Simulation summary

ordered Sr0.5Ca0.5La (#99)
functional: r2SCAN meta-GGA
largest sphere-integrated spin magnetisation: 0.06 Bohr magnetons